Computed values

When the (001) surface of PdNi2Sn4 (C2/m) (10.1 Å film) is calculated with DFT-HSE06 (remark: doubtful: it includes the strain energy of another functional's geometry), the surface energy per unit area is 1.0 J m-2. We ran DFT-HSE06 on the (1 0 0) surface plane of Ca2Rh2Sb (C2/c) (4.8 Å film) (remark: doubtful: it includes the strain energy of another functional's geometry) and found that its surface energy per unit area is 1.1 J m-2. We ran DFT-PBEsol on the (010) surface of Cd3STe2 (Imm2) (13.3 Å film) and found that its surface energy per unit area is 0.3 J m-2. When the (11-20) surface plane of Cs5CuSb2 (R-3m) (6.3 Å film) is calculated with PET-MAD-S 1.6 (machine-learned potential), the surface energy per unit area is 0.2 J m-2. When the (1 1 0) surface plane of Ba3Pd2Ge4 (C2/m) (15.9 Å film) is calculated with MACE-MPA-0 (machine-learned potential), the surface energy per unit area is 0.6 J m-2. When the (0 0 1) surface plane of NiAl12 (Im-3) (3.7 Å film) is calculated with DFT-HSE06 (remark: doubtful: it includes the strain energy of another functional's geometry), the surface energy per unit area is 1.0 J m-2. We ran DFT-PBEsol on the (0 0 1) surface plane of RuAsTe (P2_1/c) (11.7 Å film) and found that its surface energy per unit area is 1.2 J m-2. We ran DFT-PBEsol on the (10-10) surface plane of Sc4RhPd2Ag (R-3m) (5.3 Å film) and found that its surface energy per unit area is 1.5 J m-2.